Within PET-MAD-S 1.6 (machine-learned potential), ordered AlP$_{0.25}$As$_{0.75}$ in Pmm2 (+1% biaxial strain parallel to (001)) is found to have a volume of 22.5 Å³ per atom.
Within PET-OMat-S (machine-learned potential), LiPSe$_2$ in C2/m is found to have a shear modulus (Hill average) of 12.81 GPa, a Young's modulus (Hill average) of 31.15 GPa, an energy relative to the Cc structure of 19.30 meV/atom, a Poisson's ratio (Hill average) of 0.216, a longitudinal speed of sound in a polycrystal of 3.064 km/s and a transverse speed of sound in a polycrystal of 1.845 km/s.